Calculations on CaHfO3 (calcium hafnate) (space group P42mc, tetragonal) with DFT-HSE06 yield a theoretical direct gap E_g^dir of 5.99 eV.
With r2SCAN+rVV10, we obtain for In9Se8 (space group R-3m, rhombohedral) a fraction of the Wulff shape covered by the predominant {hkl} family of 72 %, a particle elongation (Gibbs–Wulff construction) of 1 and a formation energy E_f of 5 nm NPs of -0.479 eV/atom.
Calculations on a (0001) slab of Sc4Zr9S24 (space group P-31m, trigonal) with r2SCAN+rVV10 yield an ionisation energy of 6.11 eV.
Calculations on MoN2 (molybdenum dinitride) (space group Fd-3m, cubic) with r2SCAN+rVV10 yield a density ρ of 2.70 g cm⁻³, a signed distance to the hull of all other phases (positive above) of 428 meV atom⁻¹ and a cohesive energy per atom of 5.25 eV/atom.
Calculations on a (21-31) slab of PbO (lead(II) oxide) (space group R-3, rhombohedral) with DFT-r2SCAN yield a surface energy per unit area of 0.25 J m-2.
Calculations on Lu2Mn2B7C (space group Pmc21, orthorhombic) with DFT-r2SCAN yield a net magnetization of 0.00 Bohr magnetons per atom.
With an optimally tuned hybrid, we obtain for Mg2Al2Si6C7O3 (space group P-3m1, trigonal) a theoretical bandgap of 2.62 eV.
Calculations on Pd3SbS5 (space group P212121, orthorhombic) with DFT-r2SCAN yield an average volume per atom of 19.5 Å3/atom.
Calculations on SrLa3Cr2Ru2O12 (space group P1, triclinic) with DFT-r2SCAN yield a density ρ of 6.91 g cm⁻³, a signed distance to the hull of all other phases (positive above) of 15 meV atom⁻¹ and a cohesive energy per atom of 6.06 eV/atom.
Calculations on Bi4O5F2 (space group P21, monoclinic) with DFT-r2SCAN yield a net magnetization of 0.00 Bohr magnetons per atom.
With DFT-r2SCAN, we obtain for BaMg2Al2N4 (space group P4/m) an average volume per atom of 12.9 Å3/atom.
Calculations on Pd6In2B (space group Fm-3m, cubic) with DFT-r2SCAN yield a net magnetization of 0.00 Bohr magnetons per atom.